Simulation summary

DFT (r2SCAN) predicts that MgTi4GaN2 (space group P-6m2) has a field gradient Vzz (Mg) of -1.80 ×10²¹ V/m², a field gradient's asymmetry (Mg) of 0.00, a quadrupole coupling size (Mg) of 8.65 MHz, a highest NQR line (Mg) of 2.60 MHz, a field gradient Vzz (Ga) of -15.1 ×10²¹ V/m² and a field gradient's asymmetry (Ga) of 0.00.

r2SCAN+rVV10 gives Y4Sb3Te (space group Pmmm) a formation energy of -1.49 eV per atom.

DFT (r2SCAN) gives La5Cu2Zn5 (space group C2/m) a reflectance (450 nm) of 54 %, a reflectance (550 nm) of 62 %, a reflectance (633 nm) of 66 % and a reflectance (650 nm) of 66 %.

DFT (r2SCAN) predicts that V2Fe3Ge2 (space group R3m, #160) has an electrons per atom (filled shells, Ge 4p) of 3.2 and a band centre from the valence band top (filled shells, Ge 4p) of -3.94 eV.

DFT (r2SCAN) gives Ti2VMo (space group Fm-3m, #225) a states at the Fermi level per eV per atom of its element (Ti 3d) of 0.83, a states at the Fermi level per eV per atom of its element (V 3d) of 0.68 and a states at the Fermi level per eV per atom of its element (Mo 4d) of 0.78.

DFT (r2SCAN) predicts that In6Bi (space group R-3) has an interband ε2 (0.5 eV) of 124, an interband ε2 (0.75 eV) of 73, an interband ε2 (1 eV) of 51, an interband ε2 (1.25 eV) of 52, an interband ε2 (1.5 eV) of 38 and an interband ε2 (2 eV) of 19.

DFT (r2SCAN) predicts that Y6NiIr (space group Pmc2_1, #26) has a states at Fermi level with spin-orbit coupling of 1.05 per eV per atom and a cohesive energy with spin-orbit coupling of 4.82 eV/atom.

DFT (r2SCAN) gives LaTc4Ge2 (space group Cmmm, #65) a states at the Fermi level per eV per atom of its element (La 5d) of 0.27, a states at the Fermi level per eV per atom of its element (La 4f) of 0.070, a states at the Fermi level per eV per atom of its element (Tc 4d) of 0.64, a states at the Fermi level per eV per atom of its element (Ge 4s) of 0.019 and a states at the Fermi level per eV per atom of its element (Ge 4p) of 0.21.

DFT (r2SCAN) predicts that Ca2Pt3O8 (space group C2/m, #12) has a bulk modulus of 131 GPa.

DFT (r2SCAN) gives RaMg(CO3)2 (space group R-3m, #166) a mean Bader charge (Ra) of 1.72 e, a mean Bader charge (Mg) of 1.79 e, a mean Bader charge (C) of 2.37 e and a mean Bader charge (O) of -1.38 e.

DFT (r2SCAN) predicts that Sr2Pt4Zn3Sn (space group P-4m2, #115) has a permittivity at 633 nm (ε1) of -8.7 and a permittivity at 633 nm (ε2) of 15.

r2SCAN+rVV10 gives Ba2PbAsP (space group P21/m) an electrons per atom (filled shells, Ba 5p) of 6.0, a band centre from the valence band top (filled shells, Ba 5p) of -13.55 eV, an electrons per atom (filled shells, Pb 6s) of 1.8, a band centre from the valence band top (filled shells, Pb 6s) of -8.21 eV, an electrons per atom (filled shells, Pb 6p) of 2.3 and an electrons per atom (filled shells, As 4s) of 1.8.

hybrid DFT (HSE06) predicts that BaCuSi2O6 (space group I41/acd) has a calculated band gap of 4.25 eV.

DFT (r2SCAN) gives BiTi4N2S (space group P-6m2, #187) (remark: metallic, and in good metals electrons carry most of the heat) a bulk over shear modulus of 1.99, a longitudinal sound speed of 6.14 km/s, a transverse sound speed of 3.37 km/s, a mean sound speed of 3.76 km/s, a Debye temperature of 467 K and a minimum lattice thermal conductivity of 1.2 W/(m K).

DFT (r2SCAN) gives CaY2GaN (space group P4/mmm, #123) a mean Bader charge (Ca) of 1.30 e, a mean Bader charge (Y) of 1.59 e, a mean Bader charge (Ga) of -2.45 e and a mean Bader charge (N) of -2.04 e.

DFT (r2SCAN) predicts that Mg4B6O13 (space group I-43m, #217) has a mean Bader charge (Mg) of 1.76 e, a mean Bader charge (B) of 2.44 e and a mean Bader charge (O) of -1.67 e.

r2SCAN+U predicts that CrP4O12 (space group P2_1, #4) has a volume of 14.4 Å³ per atom.

DFT (r2SCAN) gives Hf5Ti5Sn6 (space group Amm2) an electrons per atom (filled shells, Sn 5p) of 3.1 and a band centre from the Fermi level (filled shells, Sn 5p) of -3.11 eV.

DFT (r2SCAN) predicts that Mg2IrAl3 (space group R-3m, #166) has a formation energy of -0.44 eV per atom.

DFT (r2SCAN) gives Sr10CuRu4O20 (space group I4/m, #87) a volume of 13.7 Å³ per atom.

DFT (r2SCAN) predicts that BaCa3Ir (space group P63/mmc) has a resistivity times mean free path along worst axis of 58.2 ×10⁻¹⁶ Ω m² and a spin polarisation of current of -9 %.

r2SCAN+rVV10 gives RbTlPSe4 (space group P21/m) a field gradient Vzz (Rb) of 1.32 ×10²¹ V/m², a field gradient's asymmetry (Rb) of 0.67, a quadrupole coupling size (Rb) of 4.25 MHz, a highest NQR line (Rb) of 2.28 MHz, a field gradient Vzz (Tl) of -12.3 ×10²¹ V/m² and a field gradient's asymmetry (Tl) of 0.53.

DFT (r2SCAN) predicts that ZrTa5 (space group Cmmm, #65) has a formation energy of 0.10 eV per atom.

r2SCAN+rVV10 gives KLiPuBr5 (space group C2/c) an electron density of states mass of 12 m_e, an effective density of conduction states at 300 K of 1e+21 per cm³, a distance to the next conduction band of its spin of 0.00 eV, a distance to the conduction bottom of the other spin of 1.65 eV, a hole density of states mass of 23 m_e and an effective density of valence states at 300 K of 2.9e+21 per cm³.

r2SCAN+rVV10 predicts that SrAg2TeSe4 (space group Imma, #74) has a calculated band gap with spin-orbit coupling of 0.00 eV.

r2SCAN+U gives Na2Sr2NpO6 (space group C2/m, #12) a nearest neighbours (Np–O) of 2.05 Å, a nearest neighbours (Na–O) of 2.39 Å and a nearest neighbours (Sr–O) of 2.47 Å.

r2SCAN shifted to the HSE06 gap predicts that Ba2MgSi2O7 (barium magnesium disilicate) (space group P-42_1m, #113) has a refractive index at long wavelengths of 1.66, an electronic permittivity of 2.76, a refractive index at 589 nm of 1.68, a birefringence at long wavelengths of 0.018, a birefringence at 589 nm of 0.019 and a Abbe number of 63.

DFT (r2SCAN) gives VFeCoZn (space group F-43m, #216) a formation energy of -0.06 eV per atom.

r2SCAN+rVV10 predicts that Tl3PmHo2Se6 (space group C2/m, #12) has an electron effective mass of 0.75 electron masses.

r2SCAN+rVV10 predicts that ordered SnSe0.5S1.5 (space group P-1, #2) has an elastic constant (C45) of 9.9 GPa, an elastic constant (C46) of -2.6 GPa and an elastic constant (C56) of -1.1 GPa.

r2SCAN+rVV10 gives CaTi8S16 (space group P-3m1, #164) a nearest neighbours (Ti–S) of 2.39 Å and a nearest neighbours (Ca–S) of 2.79 Å.

DFT (r2SCAN) gives V2O3(SeO3)2 (space group P2_1/c, #14) a mean Bader basin volume (V) of 6.8 Å³, a mean Bader basin volume (Se) of 14.9 Å³ and a mean Bader basin volume (O) of 14.4 Å³.